| formula | case | theory | remark | ⁶⁷Zn principal hyperfine coupling constant (smallest in magnitude) [MHz] | ⁶⁷Zn principal hyperfine coupling constant (intermediate in magnitude) [MHz] | ⁶⁷Zn A-tensor principal value (largest by magnitude) [MHz] |
|---|---|---|---|---|---|---|
| B4 zinc oxide | complex formed by Cu replacing Zn and an O vacancy, charge 0, spin 1/2, about Cs symmetry, nucleus: Zn with 3 O at 2.01 Å, 3.03 Å from the atom with the most spin, mean of 2 alike | DFT-HSE06 | this charge is never the stable one; the isotropic part lacks core polarization | -3.15 | -3.48 | -3.73 |